Calculated properties

crystal  case  theory  remark  result
α-quartz SiO2(0001) with 9.7 geminal silanols per nm²  etch step (*O)2Si(OH)2 + HF(g) → (*O)SiF(OH)2 + *OH (HF breaking the Si-O back bond), 1.44 nm² cell  HSE06-D3(BJ)//r²SCAN+rVV10  r2SCAN+rVV10 missed its lab check on barriers  activation energy from the adsorbed state 1.71 eV; relative energy of the transition state, with the separated reactants as zero 1.16 eV; reverse reaction barrier 1.04 eV
Ga-Zn-O in the amorphous phase (Ga:Zn at. ratio 2:1)  nearest metal to an H on metal at interstitial H (charge -1)  LAK ΔSCF on r²SCAN geometries  not checked against measurements; a learned potential made the glass; without the cell's charged background, about 0.2 eV higher per unit of positive charge; most sites include a lasting rearrangement of the glass; most sites probably have a lower form  ΔEB(Ga 2p) relative to the Ga average in the defect-free film (mean of 4 sites where the atom is Ga) -0.06 eV; minimum Ga 2p core-level shift (CLS) across 4 Ga sites, referenced to the mean Ga binding energy in the defect-free film -0.44 eV; ΔBE(Ga 2p) relative to the Ga mean in the defect-free film (max of 4 Ga sites) 0.22 eV
clean Ge(001)-2×1  reaction P2(g) → P2* (adsorption of a growth species), 2.56 nm² cell  HSE06-D3(BJ)//r²SCAN+rVV10  not checked against measurements  adsorption energy E_ads (negative if bound) -2.56 eV
tausonite (strontium titanium oxide)  arsenic at the oxygen position  HSE06  a further charge may be stable; not checked against measurements  most positive stable charge 5 e; lowest thermodynamically stable charge state -1 e